Simulation summary

Calculations on SiH4 adsorbed on Si-terminated CoSi2(111) precovered with 4.0 cyclopentadienyl (Cp) per nm² (cell cross-section 1.49 nm^2) with rev-vdW-DF2 (remark: the layer has a lower arrangement that the search missed) yield a Si-H bond length within the adsorbate of 1.49 Å.